When intermetallic ScCu3 (Pmmn) is calculated with DFT (r2SCAN), the magnetic moment is 0.00 μB per atom.